Computed values

| Crystal | Symmetry | System | Theory | Remark | CBM effective mass [m_e] |
|---|---|---|---|---|---|
| Pb2SrCaSe4 | P2/m | - | GLLB-SC | - | 0.26 |
| Ga2Al2NP3 | Cm | (100) in-plane biaxial strain of +1% | HSE | - | 0.33 |
| RbSeO2F | P2_1/m | (001) in-plane biaxial strain of -1.6% | r²SCAN | doubtful | 1.07 |
| NaCaAs | F-43m | - | HSE | - | 0.19 |
| Pb2CdSnS4 | Pmm2 | - | TASK | doubtful: the gap is so narrow that the bands may be inverted | 0.30 |
| RbMgAuTe2 | Cmme | - | GGA-PBEsol | doubtful | 0.35 |
| In3Ga4P6As | R3m | (0001) in-plane biaxial strain of +3% | DFT-LDA | - | 0.06 |
| ZnSiPAs | Cc | - | r²SCAN | - | 0.35 |
| Cs2NaCoC6N6 | Fm-3m | - | HSE | doubtful: two programs disagree under PBEsol | 4.44 |
| theta-aluminum oxide | - | uniaxial strain ε = +1.2% along [100] | GGA-PBEsol | - | 0.37 |
| InAlPSb | P222_1 | - | r²SCAN | - | 0.13 |
| PbHfSe3 | Amm2 | - | SCAN | - | 0.58 |
| GaAlPAs | P3m1 | (0001) in-plane biaxial strain of +1.5% | LDA (VWN) | - | 0.08 |
| BaCaMg4As4 | Cmme | - | GGA-PBEsol | doubtful: the gap is so narrow that the bands may be inverted | 0.25 |
| K3AsP2 | C2/c | uniaxial strain ε = -0.8% along [100] | HSE | - | 1.20 |
| MnZn3Te2Se2 | Cmm2 | - | HSE | not the ground state | 0.17 |